Computed values

When triclinic HgAs2S4 [#1] is calculated with r2SCAN meta-GGA, the computed E_g is 1.0 eV.
When orthorhombic Zn2Sb2S5 [#36] is calculated with r2SCAN+rVV10, the formation enthalpy is -0.6 eV/atom.
When tetragonal ZnLaSiSb [#129] is calculated with r2SCAN+rVV10, the ρ is 6.34 g/cc, the energy relative to competing phases is 104 meV per atom, the cohesive energy is 4.05 eV/atom and the DOS at E_F is 0.26 per eV per atom.
When monoclinic WIr2Te6 [#8] is calculated with r2SCAN+rVV10 (remark: the magnetic order is undecided), the maximum atomic magnetic moment μ_max is 0.67 Bohr magnetons, the J_s is 0.00 T, the absolute value of the spin polarization at E_F is 0.00 % and the energy gain of the FM state over the most stable alternative spin configuration is -1 meV per magnetic atom.
We ran r2SCAN+rVV10 on triclinic HgCu2O4 [#2] and found that its atomic volume is 13 A^3/atom.
We ran r2SCAN meta-GGA on a hexagonal PbTi2(10-12) slab [#194] and found that its surface energy σ is 1.1 J/m^2.
When trigonal Ga2PtPd3Sc2 [#156] is calculated with r2SCAN meta-GGA, the computed E_g is 0.0 eV.
When monoclinic Cr4La4O11 [#13] is calculated with r2SCAN+U, the maximum atomic magnetic moment μ_max is 2.67 Bohr magnetons, the J_s is 0.00 T and the energy gain of the FM state over the most stable alternative spin configuration is -170 meV per magnetic atom.